Simulation summary

When wurtzite ZnO [P63mc] is calculated with r2SCAN-L, the calculated band gap is 0.90 eV. Experiment gives ZnO (P63mc) a band gap of 3.2 eV (wurtzite).